Simulation summary

## Pb5GeSe3S3 in #123, on the lattice of Pb5SnSe3S3
DFT (PBEsol) results
elastic tensor component C44: 17.31 GPa
VRH Poisson's ratio: 0.256
polycrystalline longitudinal sound velocity: 3.489 km/s
shear sound speed (polycrystalline): 1.998 km/s
Θ_D (elastic): 221.1 K

## Co2VSi2 in #139
PET-OMat-S (machine-learned potential) results
elastic tensor component C44: 47.64 GPa
VRH Poisson's ratio: 0.353
polycrystalline longitudinal sound velocity: 6.713 km/s
shear sound speed (polycrystalline): 3.200 km/s
Θ_D (elastic): 461.6 K

## Rb2MnBr4 in #139
DFT (r2SCAN) results
remark: not the ground state
elastic tensor component C44: 4.93 GPa
highest spin magnetic moment among all atomic sites: 4.625 Bohr magnetons
VRH Poisson's ratio: 0.313
polycrystalline longitudinal sound velocity: 2.850 km/s
shear sound speed (polycrystalline): 1.487 km/s
Θ_D (elastic): 151.9 K

## RbNa2Au3BiP in #160
SevenNet-0 (machine-learned potential) results
remark: doubtful: it relaxed to a cell whose proportions differ from the given one's by over 8%
elastic tensor component C44: 8.80 GPa
VRH Poisson's ratio: 0.333
polycrystalline longitudinal sound velocity: 2.006 km/s
shear sound speed (polycrystalline): 1.004 km/s
Θ_D (elastic): 110.0 K

## Ca3SiO5 in #140
SevenNet-0 (machine-learned potential) results
elastic tensor component C44: 64.32 GPa
VRH Poisson's ratio: 0.259
polycrystalline longitudinal sound velocity: 7.081 km/s
shear sound speed (polycrystalline): 4.036 km/s
Θ_D (elastic): 573.4 K

## ordered Hg0.5Zn0.5Se in #186
DFT (LDA) results
elastic tensor component C44: 18.70 GPa
VRH Poisson's ratio: 0.352
polycrystalline longitudinal sound velocity: 3.546 km/s
shear sound speed (polycrystalline): 1.696 km/s
Θ_D (elastic): 194.6 K

## Y6OsO12 in #148
MACE-MPA-0 (machine-learned potential) results
elastic tensor component C44: 69.72 GPa
VRH Poisson's ratio: 0.304
polycrystalline longitudinal sound velocity: 6.197 km/s
shear sound speed (polycrystalline): 3.290 km/s
Θ_D (elastic): 455.5 K

## ordered In0.25Ga0.5Al0.25Sb in #82
MACE-MPA-0 (machine-learned potential) results
elastic tensor component C44: 32.62 GPa
VRH Poisson's ratio: 0.291
empirical-model Hv: 3.526 GPa
polycrystalline longitudinal sound velocity: 3.940 km/s
shear sound speed (polycrystalline): 2.140 km/s
Θ_D (elastic): 225.6 K

## Be2Zn5S7 in #160
PET-OMAD-S (machine-learned potential) results
elastic tensor component C44: 32.74 GPa
VRH Poisson's ratio: 0.295
polycrystalline longitudinal sound velocity: 5.855 km/s
shear sound speed (polycrystalline): 3.156 km/s
Θ_D (elastic): 401.8 K

## V3Ag2 in #139, on the lattice of Ti3Ag2
PET-OMat-S (machine-learned potential) results
elastic tensor component C44: 34.28 GPa
VRH Poisson's ratio: 0.330
polycrystalline longitudinal sound velocity: 3.718 km/s
shear sound speed (polycrystalline): 1.871 km/s
Θ_D (elastic): 241.9 K

## 3R-AgInO2
SevenNet-l3i5 (machine-learned potential) results
elastic tensor component C44: 11.29 GPa
VRH Poisson's ratio: 0.382

## MnZrF6 in #148
DFT (r2SCAN) results
elastic tensor component C44: 30.99 GPa
highest spin magnetic moment among all atomic sites: 4.628 Bohr magnetons
VRH Poisson's ratio: -0.016
polycrystalline longitudinal sound velocity: 3.209 km/s
shear sound speed (polycrystalline): 2.288 km/s
Θ_D (elastic): 295.1 K

## InAuSn in #139
MACE-MPA-0 (machine-learned potential) results
elastic tensor component C44: 1.40 GPa
VRH Poisson's ratio: 0.448

## ordered Mo0.5W0.5Ir2In in #123
PET-OMat-S (machine-learned potential) results
elastic tensor component C44: 74.99 GPa
VRH Poisson's ratio: 0.328
polycrystalline longitudinal sound velocity: 4.584 km/s
shear sound speed (polycrystalline): 2.318 km/s
Θ_D (elastic): 306.1 K

## Mg4Au3Ge in #166
PET-MAD-S 1.6 (machine-learned potential) results
elastic tensor component C44: 15.52 GPa
VRH Poisson's ratio: 0.392
polycrystalline longitudinal sound velocity: 3.286 km/s
shear sound speed (polycrystalline): 1.385 km/s
Θ_D (elastic): 178.4 K

## Ta3Au2 in #139
MACE-MPA-0 (machine-learned potential) results
elastic tensor component C44: 82.74 GPa
VRH Poisson's ratio: 0.358
polycrystalline longitudinal sound velocity: 4.009 km/s
shear sound speed (polycrystalline): 1.888 km/s
Θ_D (elastic): 242.4 K

## Fe6GaMg in #123
SevenNet-0 (machine-learned potential) results
elastic tensor component C44: 68.32 GPa
VRH Poisson's ratio: 0.370

## Y4AlSb5 in #87
MACE-MPA-0 (machine-learned potential) results
elastic tensor component C44: 15.83 GPa
VRH Poisson's ratio: 0.279
polycrystalline longitudinal sound velocity: 3.832 km/s
shear sound speed (polycrystalline): 2.121 km/s
Θ_D (elastic): 228.2 K

## Hf6GaSi in #187
PET-OMAD-S (machine-learned potential) results
elastic tensor component C44: 55.86 GPa
VRH Poisson's ratio: 0.367
polycrystalline longitudinal sound velocity: 3.550 km/s
shear sound speed (polycrystalline): 1.626 km/s
Θ_D (elastic): 203.9 K

## MgAl2P2 in #194, on the lattice of MgIn2P2
DFT (r2SCAN) results
elastic tensor component C44: 16.61 GPa
VRH Poisson's ratio: 0.225
polycrystalline longitudinal sound velocity: 5.913 km/s
shear sound speed (polycrystalline): 3.524 km/s
Θ_D (elastic): 409.7 K

## MoPd3Si5 in #156
PET-OMat-S (machine-learned potential) results
elastic tensor component C44: 30.89 GPa
VRH Poisson's ratio: 0.421
polycrystalline longitudinal sound velocity: 5.015 km/s
shear sound speed (polycrystalline): 1.848 km/s
Θ_D (elastic): 246.0 K

## Al4NP2As in #156
PET-MAD-S 1.6 (machine-learned potential) results
elastic tensor component C44: 45.87 GPa
VRH Poisson's ratio: 0.288
empirical-model Hv: 6.879 GPa
polycrystalline longitudinal sound velocity: 7.233 km/s
shear sound speed (polycrystalline): 3.946 km/s
Θ_D (elastic): 496.7 K

## RbCuMnTe2 in #119
MACE-MPA-0 (machine-learned potential) results
elastic tensor component C44: 10.87 GPa
VRH Poisson's ratio: 0.277
polycrystalline longitudinal sound velocity: 2.731 km/s
shear sound speed (polycrystalline): 1.517 km/s
Θ_D (elastic): 162.2 K

## Pt5Au in #189
EAM (force field) results
elastic tensor component C44: 35.11 GPa
VRH Poisson's ratio: 0.406
polycrystalline longitudinal sound velocity: 3.936 km/s
shear sound speed (polycrystalline): 1.564 km/s
Θ_D (elastic): 211.7 K

## FePt3Co12 in #123
MACE-MPA-0 (machine-learned potential) results
elastic tensor component C44: 133.5 GPa
VRH Poisson's ratio: 0.282
polycrystalline longitudinal sound velocity: 5.384 km/s
shear sound speed (polycrystalline): 2.965 km/s
Θ_D (elastic): 429.4 K

## CsRb3Gd4Se8 in R-3m
MACE-MPA-0 (machine-learned potential) results
elastic tensor component C44: 19.57 GPa
VRH Poisson's ratio: 0.235
polycrystalline longitudinal sound velocity: 3.470 km/s
shear sound speed (polycrystalline): 2.041 km/s
Θ_D (elastic): 210.7 K

## Zr2W3Cr in R-3m
PET-OMat-S (machine-learned potential) results
elastic tensor component C44: 64.88 GPa
VRH Poisson's ratio: 0.334
polycrystalline longitudinal sound velocity: 4.911 km/s
shear sound speed (polycrystalline): 2.453 km/s
Θ_D (elastic): 313.7 K

## MnFeCo3Ni3 in #99
PET-OMat-S (machine-learned potential) results
elastic tensor component C44: 128.6 GPa
VRH Poisson's ratio: 0.268
polycrystalline longitudinal sound velocity: 5.477 km/s
shear sound speed (polycrystalline): 3.085 km/s
Θ_D (elastic): 458.2 K

## Sn4ZnTe5 in #139
PET-OMat-S (machine-learned potential) results
elastic tensor component C44: 11.02 GPa
VRH Poisson's ratio: 0.279
polycrystalline longitudinal sound velocity: 3.195 km/s
shear sound speed (polycrystalline): 1.768 km/s
Θ_D (elastic): 186.2 K

## CoPtFe5 in #160
EAM (force field) results
elastic tensor component C44: 35.33 GPa
VRH Poisson's ratio: 0.379
polycrystalline longitudinal sound velocity: 4.181 km/s
shear sound speed (polycrystalline): 1.845 km/s
Θ_D (elastic): 271.4 K

## HfMo2Si3C6 in P3m1
PET-OMat-S (machine-learned potential) results
elastic tensor component C44: 29.38 GPa
VRH Poisson's ratio: 0.350
polycrystalline longitudinal sound velocity: 6.739 km/s
shear sound speed (polycrystalline): 3.239 km/s
Θ_D (elastic): 470.9 K

## Co5Pd2Ni in #160
PET-OMat-S (machine-learned potential) results
elastic tensor component C44: 73.29 GPa
VRH Poisson's ratio: 0.296
polycrystalline longitudinal sound velocity: 5.590 km/s
shear sound speed (polycrystalline): 3.010 km/s
Θ_D (elastic): 435.1 K